Simulation summary

compound; case; theory; remark; lower estimate of log10 of the relative uptake rate, Ru(0001) vs. SiO₂, at T = 250 °C; lower estimate of log10 of the relative uptake rate, Ru(0001) vs. SiO₂, at T = 350 °C; upper bound on log10 of the uptake-rate ratio, Ru(0001) to SiO₂, at 250 °C; upper bound on log10 of the uptake-rate ratio, Ru(0001) to SiO₂, at 350 °C
pair of bare Ru(0001) and, as its reference, amorphous SiO₂ with 4.1 OH/nm²; "initial uptake of (1-ethyl-1,4-cyclohexadiene)(ethylbenzene)ruthenium after the inhibitor butanal (100 Pa; a layer with a one-molecule gap in each cell wherever it stays), precursor partial pressure 10 Pa"; transition-state theory on optB88-vdW//r2SCAN+rVV10 (no better than guessing on published processes); "r2SCAN+rVV10 missed its lab check on sticking probabilities; first steps on ideal surfaces, not a film's selectivity; one patch of a glass that a learned potential made; the limits are for a further step that takes 1 s or no time; the reference surface relaxed to a lower form; the slab has a lower form; this approach missed its lab check on selectivity; uptake on Ru(0001) is rough; uptake on SiO2 is rough"; -9.3; -8.4; -4.7; -2.6